Computed values

HfO2 (space group P-3m1), +5.4% shear strain between [11-20] and [0001] by PBE+D3(BJ) => calculated direct gap Eg,dir 4.914 eV [experiment: unstrained HfO2 (phase not stated): smallest direct gap 5.9 eV]